The complex formed by a silicon-on-nitrogen antisite defect and substitutional carbon on the nitrogen site in beta-Si3N4 in No. 176 (charge +1, spin 1/2, on the N site with 3 Si at a mean 1.73 Å and the N site with 3 Si at a mean 1.73 Å, about C1 symmetry, nucleus: N with 3 Si at 1.69 to 1.75 Å, 3.04 Å from the atom with the most spin) was studied in HSE06 (remark: this charge is never the stable one), where its ¹⁴N principal hyperfine coupling constant (smallest in magnitude) equals 13.9 MHz, its principal component of A(¹⁴N) with the second-largest magnitude equals 14.2 MHz, its largest-magnitude principal value of the ¹⁴N hyperfine tensor equals 29.0 MHz and its part of the ¹⁴N hyperfine constant a_iso due to core-electron spin polarization equals -4.72 MHz. Within HSE06, substitutional titanium on the boron site in BN in No. 216 (charge -1, spin 1, about Td symmetry, nucleus: N with 4 B at 1.56 to 1.59 Å, 3.0 Å from the atom with the most spin, mean of 12 alike) is found to have a ¹⁴N principal hyperfine coupling constant (smallest in magnitude) of -0.02 MHz, a principal component of A(¹⁴N) with the second-largest magnitude of -0.06 MHz, a largest-magnitude principal value of the ¹⁴N hyperfine tensor of 0.55 MHz and a part of the ¹⁴N hyperfine constant a_iso due to core-electron spin polarization of 0.00 MHz. Ru on Ga's site in wurtzite GaN in P63mc (charge -1, spin 2, about Cs symmetry, nucleus: N with 3 Ga at 1.90 Å and 1 Ru at 2.13 Å, 2.13 Å from the atom with the most spin) was studied in HSE06 (remark: the ground state is unsure), where its ¹⁴N principal hyperfine coupling constant (smallest in magnitude) equals 2.85 MHz, its principal component of A(¹⁴N) with the second-largest magnitude equals 3.83 MHz, its largest-magnitude principal value of the ¹⁴N hyperfine tensor equals 5.26 MHz and its part of the ¹⁴N hyperfine constant a_iso due to core-electron spin polarization equals -1.36 MHz. B on Al's site next to C on N's site in wurtzite AlN in P63mc (charge +2, spin 1/2, about Cs symmetry, nucleus: N with 1 C at 1.53 Å and 3 Al at 1.88 to 2.02 Å, 1.53 Å from the atom with the most spin) was studied in HSE06, where its ¹⁴N principal hyperfine coupling constant (smallest in magnitude) equals -3.99 MHz, its principal component of A(¹⁴N) with the second-largest magnitude equals -4.67 MHz, its largest-magnitude principal value of the ¹⁴N hyperfine tensor equals 8.72 MHz and its part of the ¹⁴N hyperfine constant a_iso due to core-electron spin polarization equals -3.56 MHz. Substitutional manganese on the silicon site in Si2N2O in No. 36 (charge +1, spin 1, about C1 symmetry, nucleus: N with 1 Mn at 1.76 Å and 2 Si at 1.76 Å, 1.76 Å from the atom with the most spin, the higher in isotropic coupling's size of 2 such) was studied in HSE06, where its ¹⁴N principal hyperfine coupling constant (smallest in magnitude) equals -0.20 MHz, its principal component of A(¹⁴N) with the second-largest magnitude equals -3.39 MHz, its largest-magnitude principal value of the ¹⁴N hyperfine tensor equals -8.15 MHz and its part of the ¹⁴N hyperfine constant a_iso due to core-electron spin polarization equals 0.10 MHz.